Calculated properties

PBEsol ΔSCF on r²SCAN+rVV10 geometries gives a surface O atom (bonded to Si, and to Al of the adsorbate; 0.4 Å below the adsorbate-free surface's top heavy atom) beside the adsorbed product of the step O-AlCl2* + NH3 → O-AlCl(NH2)* + HCl (earlier: AlCl3 monomer binds at O-H and loses Cl as HCl) on (101) face of alpha-cristobalite SiO₂ carrying 4.9 hydroxyls per square nanometre as single silanols (adsorbed at an areal density of 0.61/nm²) (remark: its lab check passed, but had no case like this; the product may have lower forms) a core-level O 1s binding energy (from the vacuum level of the adsorbate-free surface, calibrated to one measured line) of 537.06 eV and a core-level O 1s binding-energy shift (relative to the substrate's own line) of -0.88 eV.

PBEsol ΔSCF on r²SCAN+rVV10 geometries predicts that a surface O atom (bonded to 3 Al; accepting an H bond from O; 2.9 Å below the adsorbate-free surface's top heavy atom) beside intact adsorbed Si2Cl6 on OH-terminated amorphous Al₂O₃ (7.2 OH nm⁻²) (adsorbed at an areal density of 0.90/nm²) (remark: its lab check passed, but had no case like this; one small patch, and a learned potential made the glass; the surface is metastable, as it has a lower form; a bond of the surface opens) has a core-level O 1s binding energy (from the vacuum level of the adsorbate-free surface, calibrated to one measured line) of 536.04 eV and a core-level O 1s binding-energy shift (relative to the substrate's own line) of 0.00 eV.

HSE06 ΔSCF on r²SCAN+rVV10 geometries predicts that a surface O atom (bonded to 2 H and Hf; donating an H bond to O; 0.1 Å below the adsorbate-free surface's top heavy atom) beside reacted HCl (split into Cl (on Hf) and H (on O)) on amorphous HfO2 with 6.7 OH per nm² (coverage 0.84 per nm²) (remark: its lab check passed, but had no case like this; one small patch, and a learned potential made the glass; other products may be lower) has a core-level O 1s binding energy (from the vacuum level of the adsorbate-free surface, calibrated to one measured line) of 537.83 eV and a core-level O 1s binding-energy shift (relative to the substrate's own line) of 3.48 eV.